Simulation summary

Within DFT (PBEsol), monoclinic ordered Cd0.5Hg1.5PbSiP4 (C2) is found to have a calculated electronic band gap of 0.00 eV.